Calculated properties

When LiC (#71) (external pressure of 2 GPa) is calculated with r2SCAN meta-GGA, the longest C bond length in the first coordination shell is 1.250 Å and the change in cell volume is -4.304 %.